Computed values

W₂Se₃S (space group Cm), 2D sheet, 2L
functional: r²SCAN
remark: doubtful
electron affinity: 3.53 eV

LiNbO3, (10-11) film, about 9 Å thick
functional: GGA-PBE
electron affinity: 3.64 eV

MoCaO₄, slab model of the (001) surface, approximately 8 Å thick, with Se on the outermost O sites
functional: LDA
electron affinity: 5.01 eV

RuWO₄ (space group P-42₁m), (001) facet, 17.0 Å slab
functional: RPBE
electron affinity: 5.10 eV

Ga2SeS, sheet
functional: TPSS
electron affinity: 3.90 eV

wurtzite AlAs (space group P63mc), (10-10) surface, 13.8 Å film
functional: LDA
electron affinity: 4.12 eV
experiment: AlAs (F-43m): electron affinity 3.5 eV (approximate value)

SiC (space group P-6m2), 2D sheet, 3L
functional: LDA
electron affinity: 3.24 eV
experiment: SiC (4H, P63mc): electron affinity 3.7 eV (approximate)

AlScO₃ (space group R3c), (11-20) facet, 5.1 Å slab
functional: GGA-PBE
electron affinity: 2.60 eV

ZnSnSb2 (space group I-42d), (110) surface, 8.9 Å film
functional: HSE06
electron affinity: 4.28 eV

NaHS (space group P21/m), (110) surface, 8.7 Å film
functional: r2SCAN+D4
electron affinity: 1.35 eV

ZnSn₃O₄ (space group Amm2), 2D sheet, 2L
functional: PBE+D3(BJ)
remark: doubtful
electron affinity: 3.46 eV

HgCd₂S₂Te (space group P3m1), (11-20) facet, 6.4 Å slab
functional: GGA-PBE
electron affinity: 3.94 eV

Sn2ZrPtS8, sheet
functional: GGA-PBEsol
electron affinity: 5.37 eV

Zr₃Hf₂S₁₀ (space group C2/m), 2D sheet, 2L
functional: PBE+D3(BJ)
electron affinity: 5.32 eV

cotunnite (PbCl2) (space group Pnma), (010) surface, 9.0 Å film
functional: GGA-PBE
electron affinity: 3.46 eV

AlB₂N₃ (space group I-4m2), (100) facet, 5.4 Å slab
functional: PW91
electron affinity: 3.62 eV